DFT results

BiGaO3 in Pcca, (001) surface, 14.9 Å film by DFT (PBEsol) => EA 3.0 eV
Zn₅Au₆Mg in No. 12, neutral Va_Zn defect (site 2 of 3), 24-atom cell, from the pure elements by BEEF-vdW (remark: doubtful: it includes the strain energy of another functional's geometry) => formation energy E_f 0.1 eV
Mg2FeCu7In2 in Cmm2, close pair by r2SCAN+rVV10 (remark: doubtful: it includes the strain energy of another functional's geometry) => E_int of the pair (< 0 for attraction) -0.132 eV
RhTlFr₂F₆ in No. 225 by PET-MAD-S 1.6 (machine-learned potential) => minimum optical phonon frequency ω_min at the Γ point (imaginary modes negative) 58.61 1/cm
CoMn₂Cr in No. 123 by optPBE-vdW (remark: doubtful) => electronic DOS in a window of about ±0.2 eV centered on the Fermi energy 0.462 states/eV per atom, mean Fermi velocity ⟨v_F⟩ 2.583 10⁵ m/s, near-E_F spin polarization 33.00 %, maximum spin magnetic moment on a single atom 2.343 μB
Ta₂Ge in No. 62, (100) facet, 10.2 Å film by DFT (PBEsol) => work function Φ 3.8 eV
ordered Mg₀.₅Cd₀.₂₅Zn₀.₂₅O in No. 8, (010) facet, 6.7 Å film by DFT (PBEsol) => ionization energy 5.8 eV
Ni₂LaAsN in No. 63 by DFT (r2SCAN) => E_form -0.9 eV/atom
ZnAuLaCa in No. 216, (110) facet, 10.3 Å film by r2SCAN+SOC => electronic DOS in a window of about ±0.2 eV centered on the Fermi energy 0.765 states/eV per atom
thorium(IV) nitride in No. 166, neutral Va_Th defect (6-fold site), 28-atom cell, N-rich by optB88-vdW (remark: doubtful: it includes the strain energy of another functional's geometry) => formation energy E_f 5.4 eV
Nb2Ti3C5 in C2/m, neutral Nb-on-Ti antisite (site 1 of 2), 30-atom cell, from the pure elements by hybrid DFT (HSE06) (remark: doubtful: it includes the strain energy of another functional's geometry) => formation energy E_f 0.7 eV
HgNa₂Se₂ in No. 139, (110) facet, 9.0 Å film by hybrid DFT (HSE06) => mean nearest-neighbour (NN) spacing 2.645 Å, slab thickness d between the centres of the outermost atoms 6.239 Å, shortest nearest-neighbor distance 2.435 Å
ordered In₀.₆Al₀.₄P₀.₂As₀.₈ in No. 44, Si_As defect (site 4 of 4), 1 in 20 by DFT (r2SCAN) => lattice constant a 4.131 Å, cell length b 4.163 Å, c-axis lattice parameter 29.65 Å, avg. dopant–NN distance (4 neighbors) 2.551 Å, per-atom volume change ΔV/V_0 -0.069 %
Sb4AsTe7 in P-3m1, Cl substituting for Te (site 4 of 4), 14.3% Cl by r2SCAN+D3(BJ) => electronic DOS in a window of about ±0.4 eV centered on the Fermi energy 0.349 states/eV per atom
natrochalcite-type NaH₃Co₂Mo₂O₁₀, Cu_Co defect, 1 in 4 by hybrid DFT (HSE06) => calculated largest gap near E_F 3.200 eV, calculated occupied-unoccupied gap 3.200 eV, net μ_spin per cell 10 μB, maximum spin magnetic moment on a single atom 2.724 μB
Ir2ZnGa in P4/mmm, neutral O interstitial, 32-atom cell by DFT (r2SCAN) => electronic DOS in a window of about ±0.4 eV centered on the Fermi energy 0.293 states/eV per atom
Ca2GeP2 in Cmc21, neutral Ca-on-Ge antisite, 30-atom cell by DFT (r2SCAN) => mean outward displacement of first-shell atoms from the defect site 0.116 Å, largest displacement magnitude among host-lattice atoms 0.577 Å
InSiTe3 in C2/m, sheet, 1 layer by HSE06+D3 => mean nearest-neighbour (NN) spacing 2.562 Å, height difference Δz between the highest and lowest atoms 3.774 Å, lattice constant a 7.053 Å
GaPdY in No. 62, (001) facet, 15.0 Å film by hybrid DFT (HSE06) => calculated energy gap 0.0 eV
LaSrNaF₆ in No. 143, O_F defect (next to 8 F, 1 La, 1 Na and 2 Sr), 16.7% O by DFT (PBEsol) => calculated largest gap near E_F 4.503 eV, calculated occupied-unoccupied gap 0.647 eV
ordered TiVGe₀.₅Si₀.₅ in No. 99, Zr_V defect, 1 in 8 by DFT (r2SCAN) => lattice constant a 3.584 Å, c-axis lattice parameter 7.054 Å, avg. dopant–NN distance (8 neighbors) 2.647 Å, per-atom volume change ΔV/V_0 3.015 %
HfCoSi in Pnma by DFT (LDA) (remark: doubtful: it includes the strain energy of another functional's geometry) => E_form -0.9 eV/atom
Pb₁₂S₁₀TeSe in No. 12 by hybrid DFT (HSE06) => D_calc 7.600 g cm⁻³, mean nearest-neighbour (NN) spacing 2.955 Å, lattice constant a 14.14 Å, cell length b 12.81 Å, c-axis lattice parameter 7.379 Å, conventional-cell β 99.91 deg
Ti2W2C3 in C2/m, (001) surface, 10.3 Å film by HISS => work function Φ 4.0 eV
Ca₂Sr₃Ba₄ in No. 12, (100) facet, 9.0 Å film by r2SCAN+SOC => electronic DOS in a window of about ±0.2 eV centered on the Fermi energy 2.173 states/eV per atom
GaCu₂La₂ in No. 71, (100) facet, 4.3 Å film by DFT (PBEsol) => specific surface energy 1.1 J m⁻²
Zn₂AgLa in No. 225, (110) facet, 7.2 Å film by r2SCAN+SOC => electronic DOS in a window of about ±0.2 eV centered on the Fermi energy 0.823 states/eV per atom
Pb₂UTeO₈ in No. 14, (001) facet, 11.9 Å film by LDA+U => ionization energy 6.1 eV
Cs2TiClBr5 in I4mm, (100) surface, 11.2 Å film by DFT (PBEsol) => ionization energy 6.3 eV
BiAgSrBa in No. 216, (110) facet, 8.6 Å film by DFT (PBEsol) (remark: doubtful) => work function Φ 2.9 eV
Mg₆STeSe₄ in No. 12 by GLLB-SC => orientationally averaged effective hole mass (harmonic average) 0.456 m0
ordered Mg₁.₅Zn₀.₅AgF₅ in No. 8 by DFT (r2SCAN) => mean atomic volume 12 Å³/atom